PBEsol predicts that SrAu2Ga2Sn (P-3m1) (remark: without LO-TO splitting) has a highest phonon wavenumber at q = 0 (without LO–TO splitting) of 169 cm^-1.

MACE-MPA-0 (machine-learned potential) gives Ir2Cu3 (R-3m) (remark: without LO-TO splitting) a highest phonon wavenumber at q = 0 (without LO–TO splitting) of 228 cm^-1.

PBEsol predicts that Mn2FeCo (R3m) (remark: without LO-TO splitting) has a highest phonon wavenumber at q = 0 (without LO–TO splitting) of 273 cm^-1.

MACE-MPA-0 (machine-learned potential) gives Al2 Ca1 Mg1 Pt2 (P-3m1, trigonal) (remark: without LO-TO splitting) a highest phonon wavenumber at q = 0 (without LO–TO splitting) of 320 cm^-1.

PBEsol gives NbMnRuIr (F-43m) (remark: without LO-TO splitting) a highest phonon wavenumber at q = 0 (without LO–TO splitting) of 229 cm^-1.

PET-MAD-S 1.6 (machine-learned potential) predicts that Sr2ZnPAs (P21/m) (remark: without LO-TO splitting) has a highest phonon wavenumber at q = 0 (without LO–TO splitting) of 367 cm^-1.

PBEsol gives H6 Ir1 Na1 Ra1 (F-43m, cubic) (remark: without LO-TO splitting) a highest phonon wavenumber at q = 0 (without LO–TO splitting) of 2009 cm^-1.

EAM (force field) gives Pd1 Pt8 (I4/mmm, tetragonal) (remark: without LO-TO splitting) a highest phonon wavenumber at q = 0 (without LO–TO splitting) of 170 cm^-1.

PET-OMat-S (machine-learned potential) predicts that Co2 Ni4 Pd3 (C2/m, monoclinic) (remark: without LO-TO splitting) has a highest phonon wavenumber at q = 0 (without LO–TO splitting) of 248 cm^-1.

EAM (force field) gives Al1 Cu1 Ni1 Zr1 (F-43m, cubic) (remark: without LO-TO splitting) a highest phonon wavenumber at q = 0 (without LO–TO splitting) of 240 cm^-1.

PET-OMAD-S (machine-learned potential) predicts that Cu1 Ge2 La1 Rh1 (I-4m2, tetragonal) (remark: without LO-TO splitting) has a highest phonon wavenumber at q = 0 (without LO–TO splitting) of 223 cm^-1.

PBEsol predicts that Co2 Ni1 (I4/mmm, tetragonal) (remark: without LO-TO splitting) has a highest phonon wavenumber at q = 0 (without LO–TO splitting) of 270 cm^-1.

MACE-MPA-0 (machine-learned potential) predicts that Al1 Ni3 Ta2 (P63/mmc, hexagonal) (remark: without LO-TO splitting) has a highest phonon wavenumber at q = 0 (without LO–TO splitting) of 403 cm^-1.

PET-OMat-S (machine-learned potential) gives Ir1 Si1 Te1 (P21/c, monoclinic) (remark: without LO-TO splitting) a highest phonon wavenumber at q = 0 (without LO–TO splitting) of 471 cm^-1.

rVV10 gives Mo2 S7 Se3 W3 (Cm, monoclinic) (remark: without LO-TO splitting) a highest phonon wavenumber at q = 0 (without LO–TO splitting) of 413 cm^-1.

PBEsol gives Bi3 Cu1 O6 (P2/m, monoclinic) (remark: without LO-TO splitting) a highest phonon wavenumber at q = 0 (without LO–TO splitting) of 587 cm^-1.

SevenNet-l3i5 (machine-learned potential) gives Ag8 Ga1 (I4/mmm, tetragonal) (remark: without LO-TO splitting) a highest phonon wavenumber at q = 0 (without LO–TO splitting) of 133 cm^-1.

EAM (force field) predicts that Co1 Ni3 Pt1 (I4mm, tetragonal) (remark: without LO-TO splitting) has a highest phonon wavenumber at q = 0 (without LO–TO splitting) of 297 cm^-1.

PET-OMAD-S (machine-learned potential) predicts that VPdS2 (P-6m2) (remark: without LO-TO splitting) has a highest phonon wavenumber at q = 0 (without LO–TO splitting) of 508 cm^-1.

LDA gives H6 Li1 Rb2 Rh1 (P-3m1, trigonal) (remark: without LO-TO splitting) a highest phonon wavenumber at q = 0 (without LO–TO splitting) of 1862 cm^-1.

optPBE-vdW predicts that Ag1 In2 Sr1 (R-3m, rhombohedral) (remark: without LO-TO splitting) has a highest phonon wavenumber at q = 0 (without LO–TO splitting) of 134 cm^-1.

PBEsol gives Au1 Cu3 (Pmmm, orthorhombic) (remark: without LO-TO splitting) a highest phonon wavenumber at q = 0 (without LO–TO splitting) of 233 cm^-1.

SevenNet-l3i5 (machine-learned potential) gives La1 Lu1 O2 (R-3m, rhombohedral) (remark: without LO-TO splitting) a highest phonon wavenumber at q = 0 (without LO–TO splitting) of 498 cm^-1.

PET-MAD-S 1.6 (machine-learned potential) gives Mo2 N4 Ru1 Ti1 (P-3m1, trigonal) (remark: without LO-TO splitting) a highest phonon wavenumber at q = 0 (without LO–TO splitting) of 552 cm^-1.

MACE-MPA-0 (machine-learned potential) predicts that Ti4NbRu5 (P4/mmm) (remark: without LO-TO splitting) has a highest phonon wavenumber at q = 0 (without LO–TO splitting) of 337 cm^-1.

SevenNet-0 (machine-learned potential) predicts that C1 Rh1 Ti2 (R-3m, rhombohedral) (remark: without LO-TO splitting) has a highest phonon wavenumber at q = 0 (without LO–TO splitting) of 566 cm^-1.

SevenNet-l3i5 (machine-learned potential) predicts that La2 O1 S2 (Cmc21, orthorhombic) (remark: without LO-TO splitting) has a highest phonon wavenumber at q = 0 (without LO–TO splitting) of 363 cm^-1.

PBEsol gives Nb1 Ti5 (Amm2, orthorhombic) (remark: without LO-TO splitting) a highest phonon wavenumber at q = 0 (without LO–TO splitting) of 242 cm^-1.

PBEsol gives VMnGa (I4mm) (remark: without LO-TO splitting) a highest phonon wavenumber at q = 0 (without LO–TO splitting) of 348 cm^-1.

r²SCAN predicts that NaLiBe2P2 (P-3m1) (remark: without LO-TO splitting) has a highest phonon wavenumber at q = 0 (without LO–TO splitting) of 675 cm^-1.

PBEsol predicts that Pd5 Pt4 Zn4 (I4/m, tetragonal) (remark: without LO-TO splitting) has a highest phonon wavenumber at q = 0 (without LO–TO splitting) of 225 cm^-1.

PET-OMat-S+D3(BJ) (machine-learned potential) gives S6 Sn2 Te1 (P-31m, trigonal) (remark: without LO-TO splitting) a highest phonon wavenumber at q = 0 (without LO–TO splitting) of 326 cm^-1.